compound & symmetry & system & method & remark & result \\
\hline
Y$_7$In$_8$AlTe$_{16}$ (yttrium indium aluminum telluride) & R-3m & - & HSEsol & - & net spin moment 0.00 μB per atom \\
In$_{12}$V$_3$SbO$_{28}$ & P1 & non-spin-polarized & r²SCAN & - & formation energy per atom -1.94 eV per atom \\
WCr2 & I4/mmm & (102) surface, no spin & r²SCAN & - & specific surface energy 3.66 J/m^2 \\
PdGe$_{64}$ (palladium germanide) & R-3m & I$_\text{i}$ defect & r²SCAN & with the framework broken & interstitial iodine binding energy -3.80 eV \\
Gd$_{12}$BiTa$_3$O$_{28}$ (gadolinium bismuth tantalum oxide) & C2/m & - & r²SCAN & the magnetic order is undecided & maximum atomic magnetic moment μ$_{max}$ 6.89 μ_B; saturation magnetisation μ_0M_s 0.54 T; min(E$_{non}$-FM) − E$_{FM}$ -3 meV per magnetic atom \\
Ga$_{3}$Co$_{2}$Nd & No. 63 & - & r²SCAN & - & rigidity modulus 57 GPa; tensile modulus 146 GPa \\
AuSCN & R3m & - & r²SCAN & - & crystal density 5.00 g/cm3; energy above the convex hull of competing phases 543 meV per atom; cohesive energy of the solid 4.22 eV per atom \\
Mn-Fe-Ga compound MnFe$_4$Ga & P-1 & - & r²SCAN & - & crystal density 7.70 g/cm3; energy above the convex hull of competing phases 49 meV per atom; cohesive energy of the solid 4.17 eV per atom; Fermi-level density of states 0.57 per eV per atom \\
ZrPdSi (zirconium palladium silicide) & Pnma & - & r²SCAN & - & V/N 16.4 Å³/atom \\
Ti3N & R-3c & - & r²SCAN & - & rigidity modulus 88 GPa; tensile modulus 224 GPa \\
rankinite (Ca$_3$Si$_2$O$_7$) & - & B$_\text{Si}$ defect & r²SCAN, against HSE06's band edges & - & donor ionisation energy (E$_C$ − E$_D$) 5.09 eV; photon energy ħω_max at the maximum of the defect emission band 2.79 eV; classical energy barrier to non-radiative capture at the defect 1.24 eV \\
Mg$_3$TeO$_6$ & R-3 & - & r²SCAN & - & B$_0$ 137 GPa \\